## CsGaO2 (I-42d), face: (0 0 1)
r²SCAN+rVV10 results
mean surface energy of the equilibrium shape: 0.95 J/m²
share of the equilibrium shape on its main form of face: 54 %
flatness of the equilibrium shape: 1
elongation of the equilibrium shape: 1.05
sphericity of the equilibrium shape: 0.94
formation energy of a 5 nm particle: -1.919 eV per atom

## Na3Nb4O8 (P-6m2)
r2SCAN results
mean surface energy of the equilibrium shape: 0.58 J/m²
share of the equilibrium shape on its main form of face: 73 %
flatness of the equilibrium shape: 4.78
elongation of the equilibrium shape: 1
sphericity of the equilibrium shape: 0.62
formation energy of a 5 nm particle: -2.405 eV per atom

## Bi16Te23 (C2/m)
r²SCAN+rVV10 results
mean surface energy of the equilibrium shape: 0.16 J/m²
share of the equilibrium shape on its main form of face: 49 %
flatness of the equilibrium shape: 2.91
elongation of the equilibrium shape: 1.14
formation energy of a 5 nm particle: -0.120 eV per atom

## Ba₂Ta₇O₉S (P4/nmm, No. 129)
r2SCAN results
mean surface energy of the equilibrium shape: 0.60 J/m²
share of the equilibrium shape on its main form of face: 72 %
flatness of the equilibrium shape: 4.91
elongation of the equilibrium shape: 1
sphericity of the equilibrium shape: 0.60
formation energy of a 5 nm particle: -2.348 eV per atom